cubic Ti6Fe7Al16 (Fm-3m, cubic), compare: elements; BEEF-vdW; E_f (BEEF-vdW) -0.356 eV per atom; BEEF-vdW ensemble standard deviation of the formation energy 0.030 eV per atom
tetragonal FeNbO4 (I4_1md, tetragonal); r²SCAN; volumetric mass density 5.31 g/cm³; energy relative to the most stable decomposition products 32 meV atom⁻¹; cohesive energy Ec 6.10 eV per atom
tetragonal Pt5ZnSi (P4/mmm, tetragonal); r²SCAN; magnetic moment 0.00 μB/atom
MnPtAl (P63/mmc), (0001) surface, slab: large; learned potential, on a structure that it relaxed and DFT didn't; MLIP adsorption energy of O (MLIP-relaxed structure, no DFT relaxation) -0.702 eV
CdGeO3 ilmenite (R-3), F on O's site; a hydrogen-like model (on r²SCAN+rVV10's band mass) (remark: a hydrogen-like estimate); deepest defect energy level above the VBM or below the CBM, whichever is closer (DFT-HSE06) 0.02 eV; dopant donor ionisation energy from the conduction-band edge calculated with HSE06 0.02 eV
beta-USi2 (P6/mmm, hexagonal); PBEsol; magnetic moment 0.00 μB/atom
BaPb2O2Te (P21/m), (100) surface; r²SCAN+rVV10; E_vac − E_VBM 4.82 eV
monoclinic K2Zn2O3 (P2_1/c, monoclinic); HSE06; formation enthalpy -1.40 eV per atom
cubic TiZn (Fd-3m, cubic); r²SCAN; B0 119 GPa
Mn5Fe5Ga2 (C2/m); r²SCAN; shear modulus μ 55 GPa; Young modulus 144 GPa
rhombohedral LuMg2SbO6 (R3, rhombohedral); r²SCAN; formation enthalpy -2.74 eV per atom
orthorhombic Y2MnCo2 (Cmce, orthorhombic); r²SCAN; magnetic moment 1.09 μB/atom
cubic perovskite BaNbO3, ion: Cu, by: interstitial, directions: 1; a search for hops corrected in HSE06 (with a learned potential, which alone relaxed some or all structures); lowest barrier to long-range interstitial Cu migration with the HSE06 hybrid functional 0.794 eV
trigonal LaPdI (P-3m1, trigonal); r²SCAN+rVV10; magnetic moment 0.00 μB/atom
Cu2BeSnS4 (I-4); r²SCAN+rVV10; B0 86 GPa
Ti2CuSi2 (P4/mbm), (310) surface; r²SCAN; WF 4.23 eV